According to DFT-PBE, Pb4SnSe3Te2 [R3m] has a heat of formation of -0.47 eV atom⁻¹. At the DFT-PBE level, Al4Sb3As [P-43m] shows a heat of formation of -0.23 eV atom⁻¹.